Calculated properties

## Nb4SeSTe6, sheet
PBE results
remark: doubtful: it includes the strain energy of another functional's geometry
mixing energy relative to isostructural Nb2SeTe3 and Nb2STe3 sheets: -0.582 meV per atom